DFT results

a V_O–H pair near the SiO2/GaN heterointerface on the polar faces (1.2 Å into the amorphous SiO2 from interface 1, the Ga face, (0001), of GaN against SiO2) was studied in HSE06 (remark: one site in one model; the passivant doesn't stay bonded at the defect; includes a wider rearrangement of the stack; not checked against measurements), where its passivation reaction energy relative to H2 molecules, with the Fermi level at GaN midgap (negative if exothermic) equals -0.25 eV.

a near-interface Si vacancy with added H at HfO2 on Si(001) (3.1 Å into the Si from interface 1, the upper (001) face of Si against HfO2) was studied in HSE06 (remark: one site in one model; includes a wider rearrangement of the stack; its rebonding leaves an atom further out short of a bond; the passivant doesn't stay bonded at the defect; its depth differs with its charge; not checked against measurements), where its passivation reaction energy ΔE_r (products minus reactants, H2 molecules as the atom reservoir, E_F at mid-gap of Si) equals -0.53 eV.

an O dangling bond (backed by one Si) with added H near the interface of SiO2 on Si(111) (model 2) (0.7 Å into the amorphous SiO2 from interface 2) was studied in r2SCAN (remark: one site in one model; a lower structure may be missing; the same calculation in HSE06 missed its lab check), where its passivation reaction energy ΔE_r (products minus reactants, H2 molecules as the atom reservoir, E_F at mid-gap of Si) equals -1.79 eV.

O-deficient site (V_O) with added H close to the a-Al2O3/a-In3GaZn2O8 interface (5.2 Å into the amorphous Al2O3 from interface 1) was studied in HISS (remark: one site in one model; the defect moves or rebonds away from this site; a lower state of another sort isn't counted; a lower structure may be missing; the passivant doesn't stay bonded at the defect; includes a wider rearrangement of the stack; not checked against measurements), where its ΔE_pass relative to H2 molecules, E_F at mid-gap of a-In3GaZn2O8 (negative = exothermic) equals -2.17 eV.